Computed values

YbVO4 (I41/amd) by revPBE+D3 -> spin moment of Yb 0.84 μB
orthorhombic BaZnF4 (barium zinc fluoride) (Cmc2_1, No. 36) by PBE+D3 -> bulk modulus 58 GPa
orthorhombic Ba4B11O20F (Cmc2_1, No. 36), at the r2SCAN geometry by G0W0@r²SCAN -> calculated least direct gap 8.02 eV
V2GeC (P63/mmc) by BEEF-vdW (remark: the same as without the splitting, since it is a metal in BEEF-vdW) -> highest phonon at Γ with LO-TO splitting 670 cm⁻¹